Computed values

- Na2Cd(SO4)2 (space group C2/c): r²SCAN+rVV10 energy separation to the next conduction band at the CBM 1.51 eV, minimum energy spacing between the highest and second-highest valence bands near the band edge 0.00 eV, hole effective mass in the lightest direction 2.25 m_0, effective hole mass m_h* along the direction of largest mass 8.57 m_0, energy separation between the VBM and the opposite-spin valence band edge 0.00 eV, VB1–VB2 splitting at the VBM 0.21 eV
- Sn2SeS (space group Pmc21): optB86b-vdW magnetic moment 0.00 μ_B/atom
- Al2Pt2La(103) surface (space group I4/mmm, no. 139): DFT-r2SCAN surface energy σ 1.25 J/m²
- In5SnSb3Te (space group P1): a search for surface states (r²SCAN+rVV10, from the crystal's gap and with no slab) (remark: with no slab calculated) calculated E_g(surface, semilocal) 0.00 eV
- NiY2Ge (space group Amm2, no. 38): DFT-r2SCAN magnetic moment 0.00 μ_B/atom
- VTi2C3 (space group P-3m1, no. 164): DFT-r2SCAN density 5.22 g/cm^3, energy relative to the most stable decomposition products 15 meV atom⁻¹, E_coh 6.99 eV atom⁻¹, Fermi-level density of states 0.35 per eV per atom
- Al12Sr(101) surface (space group I4/mmm, no. 139): DFT-r2SCAN surface energy σ 0.87 J/m²
- AlCdCuTe3 (space group Cm, no. 8): a search for surface states (r²SCAN) calculated intrusion of empty surface bands into the bulk gap 0.00 eV, calculated extent of occupied surface states into the band gap 0.00 eV, calculated energy range of the band gap covered by surface states 0.00 eV